Simulation summary

Calculations on antipolar Pbca-HfO2 with 6.25% of the host cations replaced by lanthanum and 1.56% of the oxygen sites left vacant to compensate (epitaxially strained to the (001) plane of the polar phase at -1% biaxial strain, in its own lowest-energy orientation, single Hf30La2O63 SQS) with r2SCAN+rVV10 yield a La effective coordination number of 6.5, a mean bond length around La of 2.380 Å, a Hf effective coordination number of 6.7, a mean bond length around Hf of 2.127 Å, an O effective coordination number of 3.4 and a mean bond length around O of 2.131 Å.
Calculations on polar orthorhombic (Pca21) ZrO2 with La on 6.25% of the cation sites and compensating vacancies on 1.56% of the O sites (epitaxially strained to the (001) plane of the polar phase at 0% biaxial strain, in its own lowest-energy orientation, single Zr30La2O63 SQS) with r2SCAN+rVV10 yield a La effective coordination number of 6.6, a mean bond length around La of 2.395 Å, a Zr effective coordination number of 6.6, a mean bond length around Zr of 2.144 Å, an O effective coordination number of 3.3 and a mean bond length around O of 2.149 Å.
Calculations on polar orthorhombic (Pca21) HfO2 with La on 12.5% of the cation sites and compensating vacancies on 3.12% of the O sites (epitaxially strained to the (111) plane of the polar phase at 0% biaxial strain, in its own lowest-energy orientation, single Hf28La4O62 SQS) with r2SCAN+rVV10 yield a La effective coordination number of 7.4, a mean bond length around La of 2.441 Å, a Hf effective coordination number of 6.4, a mean bond length around Hf of 2.125 Å, an O effective coordination number of 3.2 and a mean bond length around O of 2.138 Å.
Calculations on polar orthorhombic ZrO2 (space group Pca2_1) with 3.12% of the cations replaced by La and 3.12% by V (fully relaxed Zr30LaVO64 supercell, one special quasi-random structure) with r2SCAN+rVV10 yield a La effective coordination number of 6.8, a mean bond length around La of 2.370 Å, a Zr effective coordination number of 6.5, a mean bond length around Zr of 2.141 Å, a V effective coordination number of 4.7 and a mean bond length around V of 1.843 Å.